MACE-MPA-0 (machine-learned potential) run on Ag2Sb2MnTe6 (C2/m) finished: energy of formation = -0.13 eV per atom
WC run on AgAlO2 (P63/mmc), +3.6% shear strain between [11-20] and [1-100] (remark: doubtful) finished: hole mass (harmonic mean over directions) = 1.954 m_e
optB88-vdW run on β-oxygen (O), P = 0.5 GPa finished: volume = 13.6 Å³ per atom
DFT-HSE06 run on Hf6CN2 (P-31m), -1% biaxial strain in the (10-10) plane finished: volume = 15.7 Å³ per atom